Calculated properties

MoMnB2 (Pmmn) by r2SCAN -> Wulff-shape surface energy Σγ_hkl A_hkl/ΣA_hkl 2.61 J/m², flatness of the equilibrium crystal habit 1.13, elongation of the Wulff shape 1.03, sphericity of the equilibrium crystal shape 0.91, nanoparticle formation energy (size 5 nm) -0.286 eV per atom
L12 Ni3Ge by r2SCAN -> Wulff-shape surface energy Σγ_hkl A_hkl/ΣA_hkl 1.937 J/m², flatness of the equilibrium crystal habit 1, elongation of the Wulff shape 1, sphericity of the equilibrium crystal shape 0.93, nanoparticle formation energy (size 5 nm) -0.072 eV per atom
C5 Mg1 Sc8 (C2/m, No. 12) by r2SCAN -> Wulff-shape surface energy Σγ_hkl A_hkl/ΣA_hkl 1.195 J/m², fractional area of the dominant set of symmetry-equivalent faces on the Wulff polyhedron 58 %, flatness of the equilibrium crystal habit 1.06, elongation of the Wulff shape 1.09, sphericity of the equilibrium crystal shape 0.85, nanoparticle formation energy (size 5 nm) -0.407 eV per atom
As1 Te1 Ti1 (Immm, No. 71) by r2SCAN -> Wulff-shape surface energy Σγ_hkl A_hkl/ΣA_hkl 0.47 J/m², fractional area of the dominant set of symmetry-equivalent faces on the Wulff polyhedron 73 %, flatness of the equilibrium crystal habit 1.97, elongation of the Wulff shape 1.44, sphericity of the equilibrium crystal shape 0.75, nanoparticle formation energy (size 5 nm) -0.661 eV per atom
Ga1 Tc1 Ti1 (P-3m1, No. 164) by r2SCAN -> Wulff-shape surface energy Σγ_hkl A_hkl/ΣA_hkl 1.876 J/m², fractional area of the dominant set of symmetry-equivalent faces on the Wulff polyhedron 37 %, flatness of the equilibrium crystal habit 1.15, elongation of the Wulff shape 1, sphericity of the equilibrium crystal shape 0.94, nanoparticle formation energy (size 5 nm) -0.190 eV per atom
CaPd3Cu2 (P6/mmm), face: (0 0 1) by r2SCAN -> Wulff-shape surface energy Σγ_hkl A_hkl/ΣA_hkl 1.41 J/m², fractional area of the dominant set of symmetry-equivalent faces on the Wulff polyhedron 28 %, flatness of the equilibrium crystal habit 1, elongation of the Wulff shape 1.13, sphericity of the equilibrium crystal shape 0.98, nanoparticle formation energy (size 5 nm) -0.190 eV per atom
In7 Sn4 Sr3 (Immm, No. 71) by r2SCAN+rVV10 -> Wulff-shape surface energy Σγ_hkl A_hkl/ΣA_hkl 0.54 J/m², flatness of the equilibrium crystal habit 1.06, elongation of the Wulff shape 1.04, sphericity of the equilibrium crystal shape 0.95, nanoparticle formation energy (size 5 nm) -0.264 eV per atom